| crystal | case | method | remark | core-level Sb 3d5/2 binding energy (from the vacuum level of the adsorbate-free surface, calibrated to one measured line) [eV] |
|---|---|---|---|---|
| (101) surface of α-cristobalite SiO2 with a single-silanol density of 4.9 nm⁻² | Sb atom (in C4H10O2Sb; bonded to 2 O, and to O of the surface) of the adsorbed product of the step O-H* + Sb(OEt)3 → O-Sb(OEt)2* + EtOH, adsorption density 0.61 nm⁻² | PBEsol ΔSCF on r2SCAN+rVV10 geometries | its lab check passed, but had no case like this; its calibration, in a metal, may not carry over; the product may have lower forms; less sure, as electrons probably drifted into a level that the hole pulls down | 536.04 |